DFT results

[r²SCAN+rVV10 shifted to the HSE06 gap] Cs1 Hg1 Na1 Se1 (P4/nmm, no. 129): refractive index at 589 nm (across c) = 2.36, refractive index at 589 nm (along c) = 2.31